Calculated properties

Calculations on P substituting for S (site 3 of 5) in Zn7S5Te2 (P1) (1 in 10) with mBEEF yield a computed maximum gap around the Fermi energy of 1.617 eV and a computed ε(lowest unoccupied) − ε(highest occupied) of 0.000 eV.
With optB88-vdW, we obtain for neutral V(Ge) (site 3 of 4) in Y4Ge7 (P2_1, monoclinic) (Y-rich limit, 44-atom supercell) (remark: doubtful: it includes the strain energy of another functional's geometry) an energy of formation of -1.30 eV.
Calculations on the (100) surface of CrP2 (C2/m) (10.6 Å film) with MS1 yield an average DOS within approximately ±0.2 eV of the Fermi level of 0.336 states/eV per atom.
Calculations on Si(Al) (next to 6 Al, 4 Co and 4 Ni) in RuCoNiAl3 (P4mm, tetragonal) (site fraction 1/12) with GGA-PBEsol yield an average DOS within approximately ±0.4 eV of the Fermi level of 0.455 states/eV per atom, a spin polarization ratio near the Fermi energy of 1.73 %, a total spin magnetic moment of the cell of 0.630 μ_B and a largest local spin magnetic moment μ_spin of 0.201 μ_B.
Calculations on Bi(Sc) in CrB-type scandium monosilicide (12.5% Bi-doped) with WC yield an average DOS within approximately ±0.4 eV of the Fermi level of 0.524 states/eV per atom.
With HSE, we obtain for Ti(V) in VMo2S4 (P-1, triclinic) (site fraction 1/4) (remark: doubtful: the cells may differ in a second way, such as a distortion that only some of them made, so their differences needn't come from the stated change) an average DOS within approximately ±0.4 eV of the Fermi level of 0.014 states/eV per atom.
Calculations on NbW3 (Fm-3m, cubic) with HSE yield an average DOS within approximately ±0.2 eV of the Fermi level of 0.332 states/eV per atom and a mean Fermi velocity ⟨vF⟩ of 9.256 10⁵ m/s.
With r2SCAN+SOC, we obtain for a neutral Pd vacancy (site 3 of 4) in BaPd8P2 (C2/m) (33-atom cell, from the pure elements) (remark: doubtful: it includes the strain energy of another functional's geometry) an energy of formation of 1.35 eV.
With MACE-MPA-0 (machine-learned potential), we obtain for Nb substituting for V in A15 V3Pd (Pm-3n) (1 in 24) a substitution energy of 0.12 eV.
With BEEF-vdW, we obtain for half-Heusler TiRhSb a hole conductivity effective mass (directional harmonic mean) of 0.718 m_e, a G_Hill of 52.59 GPa, a Hill-averaged Young's modulus of 139.6 GPa, a C11 of 195.9 GPa and a C12 of 103.9 GPa.
With r²SCAN, we obtain for Fe(Ru) in NbRu2Cu (P4/mmm, tetragonal) (site fraction 1/16) (remark: doubtful: the cells may be in different spin or electronic states, so their differences needn't come from the stated change) an average DOS within approximately ±0.4 eV of the Fermi level of 0.724 states/eV per atom.
Calculations on the (110) surface of CaSiN2 (I-42d) (5.5 Å film) with r²SCAN yield an ionization energy of 4.34 eV.